Calculated properties

DFT-r2SCAN predicts that substitutional Ca (Ca_Ru) in Ru in P6₃/mmc, No. 194 has a q_Bader(Ca) of 1.14 e, a local magnetic moment on Ca of 0 μ_B, a trace of the relaxation volume tensor of 7.9 Å³ and a d_min(Ca-Ru) of 2.74 Å.